Simulation summary

| Compound | Case | Functional | Remark | Result |
|---|---|---|---|---|
| W(110) (clean surface) | reaction [C4H10O3Si]H* + HfCp(NMe2)3 → [C4H10O3Si]Hf(C5H5)(NMe2)2* + HNMe2 (HfCp(NMe2)3 = (cyclopentadienyl)tris(dimethylamido)hafnium) at a full inhibitor layer of butyltrihydroxysilane (bound by Si(nBu)(OH)3 → SiC4H11O3* + ½ H2; 5.4 per nm²), less one molecule per cell,, A = 1.48 nm², P = 10 Pa | transition-state theory on optB88-vdW//r2SCAN+rVV10 | not checked against measurements; a product has no bond to the surface, and might desorb; an unconfirmed saddle; the reference layer relaxed to a lower form; with estimated vibrations | log10(k<sub>rev</sub>/s⁻¹) at 250 °C 7.2 |
| bare TiN(100) slab | reaction MoCl5 → MoCl4* + Cl* at a full inhibitor layer of 2,2,6,6-tetramethyl-3,5-heptanedione (enol) (bound by Hthd → C11H19O2* + ½ H2; 1.7 per nm²), less one molecule per cell,, 1.78 nm² surface unit cell | r2SCAN+rVV10 | its electronic state is in doubt | transition-state Mo–Cl distance (reacting atoms) 3.46 Å; transition-state Mo–Ti distance (reacting atoms) 2.79 Å; transition-state Cl–Ti distance (reacting atoms) 2.90 Å |
| Ru(10-10) (clean surface) | tetrakis(dimethylamido)hafnium adsorbed on a full inhibitor layer of aniline (bound by aniline → C6H6N* + ½ H2; 3.3 per nm²), 0.92 nm² surface unit cell | transition-state theory on rev-vdW-DF2//r2SCAN+rVV10 | not checked against measurements; crowded by its periodic images; its electronic state is in doubt; r2SCAN+rVV10's magnetism here may be an artefact; with estimated vibrations | activation energy for molecular desorption from the Arrhenius equation at 250 °C 0.76 eV; log10 of the first-order rate constant for molecular desorption in s⁻¹ at 150 °C 10.1; log10 of the first-order rate constant for molecular desorption in s⁻¹ at 250 °C 11.8; log10 of the first-order rate constant for molecular desorption in s⁻¹ at 350 °C 13.0 |
| Si(100)-(2×1), with one NH2 and one H on each dimer, and every NH2 on the same side of the row | reaction Si-H* + RuCp2 → Si-Ru(C5H5)* + CpH (RuCp2 = bis(cyclopentadienyl)ruthenium), 1.18 nm² cell, gas at 10 Pa | transition-state theory on HSE06-D3(BJ)//r2SCAN+rVV10 | r2SCAN+rVV10 missed its lab check on sticking probabilities | log₁₀ of the net reaction rate per surface site (s⁻¹) at 150 °C, side reactions ignored -19.2; log₁₀ of the net reaction rate per surface site (s⁻¹) at 250 °C, side reactions ignored -15.3; log₁₀ of the net reaction rate per surface site (s⁻¹) at 350 °C, side reactions ignored -12.7; log₁₀ of the net reaction rate per surface site (s⁻¹) at 450 °C, side reactions ignored -10.8 |